First-principles data

We ran LAK on r2SCAN geometries on an O atom (bonded to 4 Zn; 3.07 Å from the defect) at an O vacancy with one H 4.2 Å away (charge -1; as H on metal; the missing O was bonded to 1 Ga and 3 Zn; the metals nearest to the vacant site are Zn at 1.4 Å, Zn at 1.4 Å, Zn at 1.6 Å, Zn at 3.4 Å and Zn at 3.4 Å) in non-crystalline In–Ga–Zn oxide with [In]:[Ga]:[Zn] = 1:3:6 (remark: such values missed their lab check; a learned potential made the glass; metals trap two of the electrons, and in HSE06 such forms are almost never as stable as charge +1; the sign means little, as η is near 1) and found that its ¹⁷O quadrupole coupling constant (C_Q) is 2.03 MHz.